DFT results

Ga2 In1 [#227] | MS-B86bl | calculated band gap: 0.00 eV
Ga2 Mn1 Se4 [#82], -3.6% equibiaxial strain in (001), other strain components zero | B3LYP | magnetic moment: 0.71 μB/atom
CuHg2InTe4 [Cm] | vdW-DF3-opt1 | calculated band gap: 0.00 eV
In1 Mg2 Y3 [#164] | hybrid DFT (HSE06) | density of states within about 0.4 eV of the Fermi level: 0.626 states/eV per atom
Zn2HgBiI3 [Pm] | TASK | calculated band gap: 0.29 eV
Mg4Co [I4/m] | EAM (force field) | elastic constant C44: 34.26 GPa | Poisson's ratio (Hill average): 0.377 | longitudinal speed of sound in a polycrystal: 5.113 km/s | transverse speed of sound in a polycrystal: 2.274 km/s | elastic Debye temperature: 279.9 K
Fe2 P1 Si1 Y1 [#107] | HISS | bulk modulus: 167 GPa
CoNi3 [I4/mmm] | DFT (PBEsol) | lowest optical phonon at the zone centre (negative if imaginary): 217.4 cm⁻¹
Au2 La1 Zn3 [#191] | DFT (PBEsol) | volume: 18.7 Å³/atom
Ag2 Mg1 Se4 Si1 [#121] | DFT (r2SCAN) | density of states within about 0.2 eV of the Fermi level: 0.013 states/eV per atom
Mo1 Pt1 Ru1 Ti1 [#40] | DFT (PBEsol) | lowest optical phonon at the zone centre (negative if imaginary): 34.96 cm⁻¹
B2 In1 N2 P1 [#119] | vdW-DF2 (remark: without LO-TO splitting) | highest zone-center phonon: 832 cm-1
In2STe2 [Cc] | DFT (PBEsol) | formation energy: -0.34 eV/atom
AgGaSTe [I212121] | r2SCAN-L (remark: doubtful) | hole mass (harmonic mean over directions): 0.633 m_e
As1 In3 N1 Sb1 [#156] | DFT (PBEsol) | lowest optical phonon at the zone centre (negative if imaginary): 27.86 cm⁻¹
Be1 Li1 O4 V1 [#82], +2.25% equibiaxial strain in (100), other strain components zero | DFT (PBEsol) (remark: without LO-TO splitting) | highest zone-center phonon: 869 cm-1
Ge1 O3 Zn1 [#38], [010] axis strained by +2.4%, remaining dimensions unchanged | DFT (r2SCAN) | mean distance to the nearest neighbour: 1.809 Å | shortest distance from Ge to its first shell of neighbours: 1.734 Å | longest distance from Ge to its first shell of neighbours: 1.814 Å
SrCaLa2Rh [P4/mmm] | MACE-MPA-0 (machine-learned potential) | shear modulus (Hill average): 14.41 GPa | Young's modulus (Hill average): 37.85 GPa | elastic constant C11: 65.52 GPa | elastic constant C12: 31.82 GPa | elastic constant C13: 19.32 GPa | elastic constant C33: 43.23 GPa
Al8 Ni1 Zr2 [#123] | hybrid DFT (HSE06) | lowest optical phonon at the zone centre (negative if imaginary): 116.3 cm⁻¹
Al5P2As2Sb [R3m] | hybrid DFT (HSE06) | formation energy: -0.56 eV/atom
Nb2Ag [P4/nmm] | hybrid DFT (HSE06) | density of states within about 0.2 eV of the Fermi level: 0.560 states/eV per atom
C1 N1 Nb1 Ru1 [#38] | PET-OMat-S (machine-learned potential) (remark: without LO-TO splitting) | highest zone-center phonon: 658 cm-1
Ge1 H6 K2 [#164] | DFT (r2SCAN) | electron effective mass: 0.41 m_e
Cd2 Mg5 Te7 [#160] | DFT (PBEsol) | formation energy: -0.70 eV/atom
Mg4TeO7 [R3] | DFT (PBEsol) | mean electronic relative permittivity: 4.354 | long-wavelength refractive index (mean over directions): 2.087 | birefringence (extraordinary less ordinary index): -0.003
rock-salt ZnO [#225] | DFT (LDA) | highest zone-centre vibration of the computed cell: 505.8 cm⁻¹
Cs1 S2 Sc1 [#194], [11̄00] axis strained by -4.5%, remaining dimensions unchanged | DFT (LDA) | lowest optical phonon at the zone centre (negative if imaginary): 56.74 cm⁻¹
Ga1 Ge1 Mn1 [#129], -2.4% [100] uniaxial strain | DFT (PBEsol) | calculated band gap: 0.00 eV
Cu2 Ge1 Hg1 S2 Te2 [#42], +1.6% (010) biaxial strain | DFT (PBEsol) (remark: without LO-TO splitting) | highest zone-center phonon: 289 cm-1
Pb2Ti3O8 [C2/m], +1% biaxial strain in the (010) plane | r2SCAN+rVV10 | calculated band gap: 2.06 eV
In1 Mn1 [#191], [112̄0] axis strained by +2%, remaining dimensions unchanged | DFT (LDA) | magnetic moment: 1.57 μB/atom
Ag1 Co2 Ni3 [#123], +0.75% (001) biaxial strain | DFT (PBEsol) (remark: without LO-TO splitting) | highest zone-center phonon: 276 cm-1